DFT results

Crystal, Space group, Theory, Result
CaAuAl2, Cmcm, r2SCAN, compression modulus 71 GPa
WMoTeS3, P3m1, r2SCAN+rVV10, mean Bader effective charge Q_B of W 1.48 e; mean Bader effective charge Q_B of Mo 0.95 e; mean Bader effective charge Q_B of Te -0.26 e; mean Bader effective charge Q_B of S -0.73 e
Ba2Pt6SnAs, C2/m, r2SCAN, imaginary part of the dielectric constant due to interband transitions at 0.5 eV 42; imaginary part of the dielectric constant due to interband transitions at 0.75 eV 31; imaginary part of the dielectric constant due to interband transitions at 1 eV 28; imaginary part of the dielectric constant due to interband transitions at 1.25 eV 23; imaginary part of the dielectric constant due to interband transitions at 1.5 eV 22; imaginary part of the dielectric constant due to interband transitions at 2 eV 20
PuLiF₆, R3̄, r2SCAN, Pu spin moment magnitude (with SOC) 2.49 Bohr magnetons; total spin moment (SOC included) 2.84 μB per formula unit